Computed values

DFT-PBEsol gives a two-dimensional (2D) nanosheet of TiSSe (uniaxially strained in-plane by +4%, normal to a shortest lattice vector, remaining dimensions unchanged) a lowest optical phonon at the zone centre (negative if imaginary) of 135.8 cm⁻¹.
DFT-r2SCAN gives orthorhombic Ge$_2$Si$_2$C (No. 44) (at 4 GPa) a density of states within about 0.2 eV of the Fermi level of 0.069 states/eV per atom.
optPBE-vdW gives tetragonal SnAg$_5$Sb (No. 123) (lattice parameters set to Pt$_5$SnSb values) a density of states within about 0.2 eV of the Fermi level of 0.311 states/eV per atom.
DFT-r2SCAN gives rhombohedral IrLiSi$_2$O$_6$ (No. 146) a density of 6.813 g/cm³, a mean distance to the nearest neighbour of 1.795 Å, a lattice constant a of 4.852 Å, a lattice constant c of 12.60 Å and a mean distance from the Si site to its 6 nearest neighbours of 1.835 Å.